Simulation summary

formula  space group  theory  average volume per atom [Å³ per atom]
Zn2GaTi2N5  Cc  r2SCAN  11.9
La2Y2O7  C2/m  r2SCAN  14.5
Al4PtIrNi8Ti2  P4/mmm  PBEsol  12.0